{"formula": "Be5(BF4)2F8", "sg": "P-4", "xc": "G0W0 from r2SCAN, before the exciton", "calculated G0W0 band gap without excitonic effects [eV]": 14.27}
{"formula": "KIn2NbS4", "sg": "I-42m", "xc": "G0W0 from r2SCAN, before the exciton", "calculated G0W0 band gap without excitonic effects [eV]": 2.78}
{"formula": "tetragonal potassium azide", "xc": "G0W0 from r2SCAN, before the exciton", "calculated G0W0 band gap without excitonic effects [eV]": 7.83}
{"formula": "NaCs2Br3", "sg": "Immm", "xc": "G0W0 from r2SCAN, before the exciton", "calculated G0W0 band gap without excitonic effects [eV]": 6.73}
{"formula": "ordered CsHg0.5Zn0.5F3", "sg": "Fm-3m", "xc": "G0W0 from r2SCAN, before the exciton", "calculated G0W0 band gap without excitonic effects [eV]": 4.96}
{"formula": "CsCl2", "sg": "I4/mmm", "xc": "G0W0 from r2SCAN, before the exciton", "calculated G0W0 band gap without excitonic effects [eV]": 4.63}
{"formula": "SrGa2S4 (strontium thiogallate)", "sg": "Cccm", "xc": "G0W0 from r2SCAN, before the exciton", "calculated G0W0 band gap without excitonic effects [eV]": 4.56}
{"formula": "HgNa4As2", "sg": "R-3m", "xc": "G0W0 from r2SCAN, before the exciton", "calculated G0W0 band gap without excitonic effects [eV]": 1.71}
{"formula": "Li4K2S3", "sg": "I4/mmm", "xc": "G0W0 from r2SCAN, before the exciton", "calculated G0W0 band gap without excitonic effects [eV]": 5.51}
{"formula": "ZrSeS", "sg": "P3m1", "xc": "G0W0 from r2SCAN, before the exciton", "calculated G0W0 band gap without excitonic effects [eV]": 1.57}
{"formula": "CsPH2", "sg": "Cmcm", "xc": "G0W0 from r2SCAN, before the exciton", "calculated G0W0 band gap without excitonic effects [eV]": 3.82}
{"formula": "N2H8Br4", "sg": "P222_1", "xc": "G0W0 from r2SCAN, before the exciton", "calculated G0W0 band gap without excitonic effects [eV]": 4.41}
{"formula": "Ca2P2S6", "sg": "P2_1/c", "xc": "G0W0 from r2SCAN, before the exciton", "calculated G0W0 band gap without excitonic effects [eV]": 4.93}
{"formula": "Al9KO14", "sg": "P2_1/c", "xc": "G0W0 from r2SCAN, before the exciton", "calculated G0W0 band gap without excitonic effects [eV]": 7.53}
{"formula": "InZn2LiSe4", "sg": "I-4", "xc": "G0W0 from r2SCAN, before the exciton", "calculated G0W0 band gap without excitonic effects [eV]": 2.68}
{"formula": "π-lutetium borate", "xc": "G0W0 from r2SCAN, before the exciton", "calculated G0W0 band gap without excitonic effects [eV]": 8.24}
{"formula": "Cs2Ti2O5 (cesium dititanate)", "sg": "R32", "xc": "G0W0 from r2SCAN, before the exciton", "calculated G0W0 band gap without excitonic effects [eV]": 6.33}
{"formula": "olivine-type Mg2SiS4", "sg": "Pnma", "xc": "G0W0 from r2SCAN, before the exciton", "calculated G0W0 band gap without excitonic effects [eV]": 4.94}
{"formula": "KHSO4 (potassium hydrogen sulfate)", "sg": "P2_1/c", "xc": "G0W0 from r2SCAN, before the exciton", "calculated G0W0 band gap without excitonic effects [eV]": 9.75}
{"formula": "YKCs2Br6", "sg": "Fm-3m", "xc": "G0W0 from r2SCAN, before the exciton", "calculated G0W0 band gap without excitonic effects [eV]": 7.16}
{"formula": "BeSiO3", "sg": "Ibca", "xc": "G0W0 from r2SCAN, before the exciton", "calculated G0W0 band gap without excitonic effects [eV]": 9.42}
{"formula": "CaGeP2O8", "sg": "C2/c", "xc": "G0W0 from r2SCAN, before the exciton", "calculated G0W0 band gap without excitonic effects [eV]": 7.94}
{"formula": "KAlF4 (potassium aluminum tetrafluoride)", "sg": "P4/mbm", "xc": "G0W0 from r2SCAN, before the exciton", "calculated G0W0 band gap without excitonic effects [eV]": 12.43}
{"formula": "NbLa2LiO6", "sg": "R-3", "xc": "G0W0 from r2SCAN, before the exciton", "calculated G0W0 band gap without excitonic effects [eV]": 5.74}
{"formula": "alpha-NaNH2", "sg": "Fddd", "xc": "G0W0 from r2SCAN, before the exciton", "calculated G0W0 band gap without excitonic effects [eV]": 4.98}
{"formula": "LiBePO4 (lithium beryllium phosphate)", "sg": "Pna2_1", "xc": "G0W0 from r2SCAN, before the exciton", "calculated G0W0 band gap without excitonic effects [eV]": 10.18}
{"formula": "LuHBr2", "sg": "P6_3/mmc", "xc": "G0W0 from r2SCAN, before the exciton", "calculated G0W0 band gap without excitonic effects [eV]": 5.59}
{"formula": "Cs3PO3S", "sg": "P2_1/m", "xc": "G0W0 from r2SCAN, before the exciton", "calculated G0W0 band gap without excitonic effects [eV]": 5.49}
{"formula": "β-zirconium nitride bromide", "xc": "G0W0 from r2SCAN, before the exciton", "calculated G0W0 band gap without excitonic effects [eV]": 2.58}
{"formula": "CsTaCl6 (cesium hexachlorotantalate(V))", "sg": "C2/c", "xc": "G0W0 from r2SCAN, before the exciton", "calculated G0W0 band gap without excitonic effects [eV]": 5.25}
{"formula": "MgKBr3", "sg": "Pm-3m", "xc": "G0W0 from r2SCAN, before the exciton", "calculated G0W0 band gap without excitonic effects [eV]": 5.87}
{"formula": "CsHBr2", "sg": "I4/mcm", "xc": "G0W0 from r2SCAN, before the exciton", "calculated G0W0 band gap without excitonic effects [eV]": 7.36}